1. magnesium scandium platinum silicide MgScPt4Si2 (space group Amm2), neutral platinum vacancy defect (site 2 of 2), cell size N_atoms = 24: HSEsol density of states within about 0.4 eV of the Fermi energy 0.277 states/eV per atom
2. HfZr3WC5 (space group R3m): v2-sregTM density of states within about 0.4 eV of the Fermi energy 0.230 states/eV per atom
3. Ta2Pt9In intermetallic (space group P4/mmm): HSE06 hybrid DFT density of states within about 0.4 eV of the Fermi energy 0.495 states/eV per atom
4. lanthanum nickel nitride La2NiN2 (space group I4/mmm), neutral nickel vacancy defect, cell size N_atoms = 25: DFT (PBEsol) density of states within about 0.4 eV of the Fermi energy 0.406 states/eV per atom
5. Ti2Pt2NiCuZn2 (space group P-4m2): DFT (PBEsol) density of states within about 0.4 eV of the Fermi energy 0.714 states/eV per atom
6. Hf3TiBi4 intermetallic (space group Pmmn), neutral bismuth on the titanium site, cell size N_atoms = 32: r²SCAN+D3(BJ) density of states within about 0.4 eV of the Fermi energy 0.620 states/eV per atom
7. δ-Al3Ni2 (space group P-3m1), arsenic-on-nickel substitution, 1 out of 18: N12 density of states within about 0.4 eV of the Fermi energy 0.256 states/eV per atom
8. Mg5PbNb2Ir8 (space group P4/mmm), far pair: mBEEF (remark: doubtful: the average over energy may be far from the value at the Fermi level itself, and can even change the other way) density of states within about 0.4 eV of the Fermi energy 0.386 states/eV per atom
9. Au3Cu3Ga (space group P63/m): BLYP density of states within about 0.4 eV of the Fermi energy 0.279 states/eV per atom
10. scandium silver antimonide ScAg2Sb (space group P4/mmm), hafnium-on-scandium substitution, 1 out of 8: r2SCAN meta-GGA density of states within about 0.4 eV of the Fermi energy 0.292 states/eV per atom
11. Sc5Fe2Cu intermetallic (space group Fmmm), neutral scandium vacancy defect (5-fold site), cell size N_atoms = 32: DFT (PBEsol) density of states within about 0.4 eV of the Fermi energy 1.109 states/eV per atom, spin polarisation of the electronic states near the Fermi level -13.96 %, net spin magnetization integrated over the cell 3.319 μB, highest spin moment of any atom 1.153 μB
12. tungsten titanium molybdenum sulfide W2TiMoS8 (space group P3m1), neutral sulfur vacancy defect (site 6 of 8), cell size N_atoms = 48: vdW-DF3-opt1 density of states within about 0.4 eV of the Fermi energy 0.167 states/eV per atom
13. hafnium rhodium carbide Hf2Rh6C (space group Fm-3m), neutral hydrogen interstitial defect, cell size N_atoms = 36: DFT (PBEsol) density of states within about 0.4 eV of the Fermi energy 0.493 states/eV per atom
14. strontium tin antimonide Sr3Sn4Sb (space group I4/mcm), potassium-on-strontium substitution (11-fold site), 1 out of 12: r²SCAN+SOC density of states within about 0.4 eV of the Fermi energy 0.475 states/eV per atom
15. cobalt silicide Co8Si (space group I4/mmm), iron-on-cobalt substitution (next to 11 Co and 1 Si), 1 out of 24: r2SCAN meta-GGA density of states within about 0.4 eV of the Fermi energy 0.760 states/eV per atom, spin polarisation of the electronic states near the Fermi level -62.01 %, net spin magnetization integrated over the cell 42.7 μB, highest spin moment of any atom 2.860 μB
16. Zr2PtPdAl2 intermetallic (space group P-6m2): HSE12 density of states within about 0.4 eV of the Fermi energy 0.468 states/eV per atom
17. Sc4AgCu2Ga intermetallic (space group R-3m), lithium-on-silver substitution, 1 out of 4: MS-B86bl density of states within about 0.4 eV of the Fermi energy 0.756 states/eV per atom
18. Rh4CuAl3 intermetallic (space group Pmmm), cobalt-on-rhodium substitution (next to 8 Al and 6 Rh), 1 out of 16: DFT (PBEsol) density of states within about 0.4 eV of the Fermi energy 0.424 states/eV per atom
19. L12 MnPt3, palladium-on-manganese substitution, 1 out of 8: r²SCAN+rVV10 density of states within about 0.4 eV of the Fermi energy 0.788 states/eV per atom, spin polarisation of the electronic states near the Fermi level 6.60 %, net spin magnetization integrated over the cell 31.43 μB, highest spin moment of any atom 4.143 μB
20. Sc7Si2Te2 (space group Imm2), In substituting for Si, 1 in 6: r²SCAN+D3(BJ)-ATM+SOC density of states within about 0.4 eV of the Fermi energy 0.904 states/eV per atom
21. V8Rh intermetallic (space group I4/mmm), hafnium-on-vanadium substitution (next to 8 V), 1 out of 24: r2SCAN meta-GGA density of states within about 0.4 eV of the Fermi energy 1.088 states/eV per atom
22. NbWTi2C4 (space group R-3m), neutral W-on-Nb antisite, 32-atom cell: mTASK density of states within about 0.4 eV of the Fermi energy 0.305 states/eV per atom
23. yttrium aluminum nitride Y3AlN (space group Cmcm): DFT-LDA density of states within about 0.4 eV of the Fermi energy 0.749 states/eV per atom
24. Ag7InSn2 intermetallic (space group C2/m): DFT (PBEsol) density of states within about 0.4 eV of the Fermi energy 0.298 states/eV per atom, highest zone-center phonon frequency of the computed cell 145.1 1/cm, formation energy referenced to the C2/m phases of Ag7Sn3 and Ag7In3 3.124 meV atom⁻¹
25. Be12Nb17V intermetallic (space group P4/m): OFR2 density of states within about 0.4 eV of the Fermi energy 0.960 states/eV per atom
26. TiAu2 (space group I4/mmm), Mg substituting for Au, 25% Mg: DFT-LDA (remark: doubtful: the cells may differ in a second way, such as a distortion that only some of them made, so their differences needn't come from the stated change) density of states within about 0.4 eV of the Fermi energy 0.997 states/eV per atom, net spin magnetization integrated over the cell 0.011 μB, highest spin moment of any atom 0.005 μB, spin polarisation of the electronic states near the Fermi level 9.36 %
27. ScPt9Sn2 intermetallic (space group P4/mmm), indium-on-tin substitution, 1 out of 4: HISS density of states within about 0.4 eV of the Fermi energy 0.405 states/eV per atom
28. Si3C (space group Cmcm), neutral carbon vacancy defect, cell size N_atoms = 32: r2SCAN meta-GGA density of states within about 0.4 eV of the Fermi energy 0.124 states/eV per atom
29. barium yttrium boride BaYB12 (space group Fm-3m), lanthanum-on-barium substitution, 1 out of 4: r2SCAN meta-GGA density of states within about 0.4 eV of the Fermi energy 0.092 states/eV per atom
30. sodium molybdenum selenide NaMo6Se8 (space group R-3), neutral selenium vacancy defect (next to 4 Mo), cell size N_atoms = 30: DFT (PBEsol) density of states within about 0.4 eV of the Fermi energy 0.513 states/eV per atom
31. 211 MAX phase Nb2AlC, iron-on-aluminum substitution, 12.5% Fe substitution: DFT (PBEsol) density of states within about 0.4 eV of the Fermi energy 0.433 states/eV per atom, spin polarisation of the electronic states near the Fermi level -3.34 %, highest spin moment of any atom 2.777 μB
32. zirconium niobium nitride ZrNb2N3 (space group P-6m2): DFT-LDA density of states within about 0.4 eV of the Fermi energy 0.307 states/eV per atom